[GGA-PBEsol] ordered In0.5Ga0.5 (Pm-3m, no. 221), Al at the Ga position (Al_Ga), 1/16 substitution: substitutional energy = 0.29 eV
[PET-OMat-S (machine-learned potential)] ordered Ge1.5Si1.5N4 (Cc, no. 9), Al at the Ge position (Al_Ge) (site 1 of 3), 1/6 substitution: substitutional energy = -1.76 eV